Computed values

Ba2In5SnSr3 (P-6m2)
functional: r²SCAN
electronic density of states near the Fermi level (within about 0.4 eV): 0.365 states/eV per atom

CaZn6Zr2 (P6/mmm), neutral zinc vacancy, 27-atom supercell
functional: vdW-DF3-opt2
electronic density of states near the Fermi level (within about 0.4 eV): 0.699 states/eV per atom

FeGdSi (P4/nmm), neutral silicon vacancy, 24-atom supercell
functional: PBEsol
remark: doubtful
electronic density of states near the Fermi level (within about 0.4 eV): 1.003 states/eV per atom
spin polarization ratio near the Fermi energy: 16.28 %
total magnetic moment per cell: 54.91 μ_B
maximum atom-resolved spin moment: 7.093 μ_B

EuGeSiZn2 (Cmcm)
functional: BLYP+U+SOC
electronic density of states near the Fermi level (within about 0.4 eV): 0.282 states/eV per atom
maximum atom-resolved spin moment: 6.699 μ_B
largest magnitude of the atomic orbital moment μL: 0.032 μ_B

Cu3Ga2Sc (P63/mmc), titanium incorporated on the scandium sublattice, 1 in every 6 substituted
functional: r2SCAN+rVV10
electronic density of states near the Fermi level (within about 0.4 eV): 0.357 states/eV per atom

AlAs3In4N2 (P1), neutral oxygen in an interstitial position, 30-atom supercell
functional: SG4
electronic density of states near the Fermi level (within about 0.4 eV): 0.113 states/eV per atom

LaPt3Sn (P4mm), neutral platinum vacancy (10-fold site), 30-atom supercell
functional: mBEEF
electronic density of states near the Fermi level (within about 0.4 eV): 0.432 states/eV per atom

NiPd12Sn3 (P4/mmm), neutral palladium vacancy (site 1 of 5), 32-atom supercell
functional: PBEsol
electronic density of states near the Fermi level (within about 0.4 eV): 0.802 states/eV per atom
spin polarization ratio near the Fermi energy: -9.82 %
total magnetic moment per cell: 1.079 μ_B
maximum atom-resolved spin moment: 0.357 μ_B

N4TaW3 (P-6m2), oxygen incorporated on the nitrogen sublattice (next to 3 Ta and 3 W), 1 in every 16 substituted
functional: r2SCAN+rVV10
remark: doubtful: the cells may differ in a second way, such as a distortion that only some of them made, so their differences needn't come from the stated change
electronic density of states near the Fermi level (within about 0.4 eV): 0.378 states/eV per atom

Al5Co4Cu (P4/mmm), tin incorporated on the aluminum sublattice (site 1 of 3), doped with 20% tin
functional: HSE06
electronic density of states near the Fermi level (within about 0.4 eV): 0.237 states/eV per atom

Ta2Pt2Se5Te3 (P3m1)
functional: rVV10
electronic density of states near the Fermi level (within about 0.4 eV): 0.472 states/eV per atom

PdPt2Y (P4/mmm), aluminum incorporated on the platinum sublattice, 1 in every 16 substituted
functional: PBEsol
electronic density of states near the Fermi level (within about 0.4 eV): 0.480 states/eV per atom

Co3Ga2Gd (P6/mmm), neutral gallium vacancy, 36-atom supercell
functional: PBEsol
electronic density of states near the Fermi level (within about 0.4 eV): 1.060 states/eV per atom
spin polarization ratio near the Fermi energy: -34.26 %
total magnetic moment per cell: 49.58 μ_B
maximum atom-resolved spin moment: 6.917 μ_B

GeMnPt (P-6m2), nickel incorporated on the platinum sublattice, 1 in every 12 substituted
functional: r²SCAN
electronic density of states near the Fermi level (within about 0.4 eV): 0.377 states/eV per atom
spin polarization ratio near the Fermi energy: -25.96 %
total magnetic moment per cell: 46.88 μ_B
maximum atom-resolved spin moment: 4.130 μ_B

Au4LaSb (F-43m)
functional: HSE06
remark: doubtful
electronic density of states near the Fermi level (within about 0.4 eV): 0.245 states/eV per atom

AlOZr3 (Cmcm)
functional: EV93
electronic density of states near the Fermi level (within about 0.4 eV): 0.591 states/eV per atom

Ca4AuAg2In (R-3m), Ga substituting for Au, 1 in 4
functional: r²SCAN
electronic density of states near the Fermi level (within about 0.4 eV): 0.554 states/eV per atom

MgPdZr (P31m), hafnium incorporated on the zirconium sublattice, 1 in every 9 substituted
functional: HISS
electronic density of states near the Fermi level (within about 0.4 eV): 0.635 states/eV per atom

D03 AlV3
functional: LDA
remark: doubtful: the average over energy may be far from the value at the Fermi level itself, and can even change the other way
electronic density of states near the Fermi level (within about 0.4 eV): 1.137 states/eV per atom

L10 AuCu (P4/mmm), V substituting for Cu, 1 in 16
functional: r2SCAN+rVV10
electronic density of states near the Fermi level (within about 0.4 eV): 0.339 states/eV per atom
spin polarization ratio near the Fermi energy: 10.57 %
total magnetic moment per cell: 2.448 μ_B
maximum atom-resolved spin moment: 2.298 μ_B

MoNiP (Pnma)
functional: HSEsol
electronic density of states near the Fermi level (within about 0.4 eV): 0.463 states/eV per atom

In4Ga3AlSe8 (P-42m), neutral Al-on-In antisite, 32-atom cell
functional: MS-PBEl
electronic density of states near the Fermi level (within about 0.4 eV): 0.126 states/eV per atom

rock-salt NTi
functional: HSE06
electronic density of states near the Fermi level (within about 0.4 eV): 0.323 states/eV per atom

Ag2BBaSe4 (I-42m)
functional: PBEsol
electronic density of states near the Fermi level (within about 0.4 eV): 0.328 states/eV per atom